At the HSE06 with 50% exact exchange level, tin telluride [R-3m, no. 166] (share: 50) shows a HSE06 gap at a Fock exchange fraction of 50% of 0.07 eV. In the lab, SnTe (NaCl type, Fm-3m) shows a band gap of 0.18 eV (300 K).
At the vdW-DF-cx level, ScI2F [Immm] shows a V/N of 29.1 Å^3/atom.
According to r²SCAN, Ca2AgTa3O10 [I-4m2] has a calculated density of 6.62 g/cm3, a formation energy with respect to competing phases of 89 meV per atom and a cohesive energy per atom of 6.63 eV/atom.
According to r²SCAN, Ca3 O12 Sc2 Ti3 [P1, no. 1] has an enthalpy of formation of -3.51 eV/atom.
According to r²SCAN, chromium diphosphide [Pnnm, no. 58] has a V/N of 15.1 Å^3/atom.
At the r²SCAN level, cubic BaSnO3 [Pm-3m] shows a calculated density of 7.16 g/cm3, a formation energy with respect to competing phases of -36 meV per atom and a cohesive energy per atom of 5.23 eV/atom. When BaSnO3 (Pm-3m) is measured, the density is 7.24 g/cm³.
At the r²SCAN level, cesium perrhenate [I4₁/a, no. 88] shows a calculated density of 4.95 g/cm3, a formation energy with respect to competing phases of -200 meV per atom and a cohesive energy per atom of 5.32 eV/atom. In the lab, CsReO4 (orthorhombic H0_4, Pnma) shows a density of 4.99 g/cm³.
At the r²SCAN level, Cu3 P7 Si4 [Imm2, no. 44] shows a calculated density of 3.49 g/cm3, a formation energy with respect to competing phases of 34 meV per atom, a cohesive energy per atom of 4.09 eV/atom and a DOS at the Fermi level of 0.38 per eV per atom.
At the r2SCAN+rVV10 with independent particles and HSE06's gap, where absorption reaches 1 per μm level, gallium monoxide [Imm2, no. 44] (remark: by direct transitions alone, 0.05 eV above the indirect gap) shows an optical absorption edge taken at α = 1 μm⁻¹ of 3.00 eV.
According to r2SCAN+rVV10, Cl1 O5 Sc1 Te2 [P-1, no. 2] (remark: without LO-TO splitting) has a highest-frequency Γ mode without LO–TO splitting of 918 cm-1.
At the r2SCAN+D4 level, MoTeSO8 [P3m1] shows a magnetic moment per atom of 0.00 μB/atom.
According to r2SCAN+rVV10, hexagonal potassium antimonide has a largest principal effective mass of holes of 5.99 m₀, an energy separation between the highest and second-highest valence bands at the VBM k-point of 0.00 eV, a smallest splitting between the lowest and next conduction bands near the conduction band minimum of 1.94 eV, a smallest energy separation to the next band among states near the valence band maximum of 0.00 eV, a max(⟨me*⟩, ⟨mh*⟩) of 4.24 m₀ and an electron–hole directional contrast of 1.7.
At the r²SCAN level, chalcopyrite BeSiAs₂ shows a high-frequency dielectric constant ε∞ (r2SCAN) of 9.64.
At the a calculation of effective masses (r2SCAN on HSE06's structure, without spin-orbit coupling) level, CsAlTe2 [I-42d] shows an average hole effective mass (r2SCAN) of 1.73 m₀, a m*_DOS,e of 1.38 m₀, a lightest principal electron mass of 0.69 m₀, a maximum directional electron effective mass of 0.75 m₀, a splitting between the lowest and next conduction bands at the conduction band minimum of 0.29 eV and a hole density-of-states effective mass of 2.16 m₀.
According to HSE, Ac1 Bi1 O2 Se1 [I4mm, no. 107] has a calculated Eg (direct) of 2.02 eV.
According to r²SCAN, Cu3 S2 Te2 Ti1 [Cmm2, no. 35] has a magnetic moment per atom of 0.00 μB/atom.